DFT results

| Formula | Symmetry | System | Method | Remark | Result |
|---|---|---|---|---|---|
| amorphous In-Ga-Zn oxide (In:Ga:Zn = 1:3:2) | - | O vacancy holding one H (charge 0; as H on metal; the missing O was bonded to 1 In and 2 Ga; nearest metals Ga at 1.8 Å, Ga at 2.0 Å, In at 2.4 Å, Zn at 3.3 Å and In at 3.6 Å) | LAK on r2SCAN geometries | not checked against measurements; a learned potential made the glass; this form is never the stable one in HSE06 | standard deviation of the full EPR spectrum due to In, Ga and H hyperfine splittings 694.5 mT; standard deviation of the full EPR spectrum due to In, Ga and H hyperfine splittings excluding the largest-contributing nucleus 10.9 mT; spin participation ratio (as a fraction of a cell of about 170 atoms) 0.027 |
| hydroxyl-covered monoclinic ZrO<sub>2</sub>(-111) with a bridging OH density of 4.5 × 10¹⁴ cm⁻² | - | N atom (bonded to 2 C and Zr) of intact adsorbed ZrCp(NMe2)3, adsorbate coverage of 0.75 per nm² | r2SCAN on r2SCAN+rVV10 geometries | partly dissociated, with a bond stretched by over 18%; a bond of the surface opens | Q<sub>Bader</sub> of N (ground state) -1.26 e; N Bader charge (core-hole state, incl. hole charge) -1.20 e; increase in the adsorbate's Bader electron population with the core hole (an overestimate of the charge transfer) 0.20 |
| single bismuth adatom at a close-packed step of Ir(100) | - | - | RPBE | - | energy change on moving from the terrace to the foot of the step 0.141 eV |
| amorphous In-Zn mixed oxide with a molar In-to-Zn ratio of 1:2 | - | O atom (bonded to 3 In and 1 Zn; 3.96 Å from the defect) at an O vacancy holding one H (charge -1; as H on metal; the missing O was bonded to 4 Zn; nearest metals Zn at 1.8 Å, Zn at 1.8 Å, Zn at 2.0 Å, Zn at 2.1 Å and Zn at 2.9 Å) | r²SCAN | not checked against measurements; a learned potential made the glass; it may ionize in a larger cell; metals trap two of the electrons, and in HSE06 such forms are almost never as stable as charge +1; without the cell's charged background, about 0.2 eV higher per unit of positive charge; with the core hole its sign may differ | O 1s binding energy shift without final-state effects, relative to the O average in the defect-free film -0.17 eV; change in the atom's initial-state O 1s binding energy on introducing the defect -0.10 eV |
| reaction NiCl2* + Si* → NiCl* + SiCl* on Ni/Si-terminated NiSi(010) (axes b < a < c) | - | - | harmonic transition-state theory on r2SCAN+rVV10//rev-vdW-DF2 | the same calculation in rev-vdW-DF2 missed its lab check on barriers; the barrier may be too low, as DFT didn't follow the whole path | log₁₀(k<sub>1</sub>/s⁻¹), forward step, per site with θ = 1 for each adsorbed reactant, T = 200 °C 7.7; log₁₀(k<sub>1</sub>/s⁻¹), forward step, per site with θ = 1 for each adsorbed reactant, T = 300 °C 8.6; log₁₀(k<sub>1</sub>/s⁻¹), forward step, per site with θ = 1 for each adsorbed reactant, T = 400 °C 9.2; log10 of the reverse rate constant in s⁻¹ at 300 °C, per site at unit coverages 3.8 |
| monoclinic hafnium oxide | - | Al<sub>Hf</sub>–Cu<sub>i</sub>, charge +3, spin 1/2, about C1 symmetry, nucleus: O with 3 Hf at 2.05 to 2.14 Å, 2.53 Å from the atom with the most spin | r2SCAN on HSE06 geometries | in a test radical the isotropic part was over 25% off the all-electron value | isotropic hyperfine interaction with the oxygen-17 nucleus -25.5 MHz; anisotropic ¹⁷O hyperfine coupling constant b (A∥ = a + 2b) -23.6 MHz |
| nitrided SiO<sub>2</sub>/4H-SiC(11-20) | - | added C atom (bonded to 1 O at 1.41 Å, 2 N at 1.53 to 1.55 Å and 1 C at 1.58 Å; 0.9 Å into the 4H-SiC from the interface) at C on Si's site (charge 0; 0.9 Å into the 4H-SiC from the interface) in a stack | PBEsol ΔSCF on HSE06 geometries | atoms' shifts narrowly missed their lab check; one small model of the interface | C 1s core-level shift relative to the mean binding energy inside defect-free 4H-SiC 5.75 eV; carbon 1s chemical shift excluding final-state screening, referred to the average photoemission line inside the defect-free SiC (4H polytype) 5.12 eV; final-state (FS) part of the carbon 1s photoemission line shift from the interior average of the 4H-SiC in the absence of the defect 0.63 eV |
| rutile germanium dioxide | P4<sub>2</sub>/mnm | Al<sub>Ge</sub>–F<sub>O</sub>, charge 0, atom: F with 1 Al at 1.94 Å, 2 Ge at 2.01 to 2.08 Å and 1 O at 2.40 Å, part of the defect | r2SCAN ΔSCF | such values missed their lab check, which had only other elements | F 1s BE shift referenced to the fluorine-on-oxygen defect with charge +1 -0.37 eV; initial-state contribution to the F 1s core-level shift relative to substitutional F on the O site in charge state +1 -0.61 eV; final-state contribution to the F 1s core-level shift relative to F on the O site in charge state +1 0.24 eV |
| elementary step SiBrCl<sub>2</sub>* + * → SiBrCl* + Cl* on Mo<sub>5</sub>Si<sub>3</sub>(110) with Si termination | - | - | RPBE//rev-vdW-DF2 | not checked against measurements | surface reaction energy ΔE, each adsorbate in its own cell -0.82 eV |
| aqueous oxidation of the Ge-Ge bond of GeH3-GeH3 (a cluster model of germanium) by peracetic acid with HF | - | microsolvated by 3 additional waters, 1 M etchant with its components preassociated, oxidation in a single step | PBE0-D3(BJ)/SMD//B3LYP-D4 | this method missed its lab check | Gibbs free energy of the reactant complex relative to the separated reactants at 25 °C 25.3 kJ mol⁻¹; relative Gibbs energy of the TS referenced to separated reactants (2 Ge-O bonds formed, Ge-Ge bond broken, O-O bond broken, H transferred, 25 °C) 134.7 kJ mol⁻¹; relative free energy of the product complex (PC) at 25 °C, with the sum of the isolated reactants set to zero -331.9 kJ mol⁻¹ |
| bare TiN(100) | - | I atom (bonded to H, and to Ti of the surface) of intact adsorbed HI, coverage 0.86 per nm² | r2SCAN on r2SCAN+rVV10 geometries | at best metastable, as a reacted form is lower | Q<sub>Bader</sub> of I (ground state) 0.03 e; I Bader charge (core-hole state, incl. hole charge) 0.24 e; increase in the adsorbate's Bader electron population with the core hole (an overestimate of the charge transfer) 0.90 |
| amorphous Ga-Zn mixed oxide with a molar Ga-to-Zn ratio of 1:5 | - | O atom (bonded to 4 Zn; 2.91 Å from the defect) at an O vacancy holding one H (charge -1; as H on metal; the missing O was bonded to 4 Zn; nearest metals Zn at 1.6 Å, Zn at 1.7 Å, Zn at 1.7 Å, Zn at 2.2 Å and Zn at 3.5 Å) | HSE06 on r2SCAN geometries | such values missed their lab check; a learned potential made the glass; metals trap two of the electrons, and in HSE06 such forms are almost never as stable as charge +1 | ¹⁷O quadrupolar coupling constant C_Q -2.06 MHz |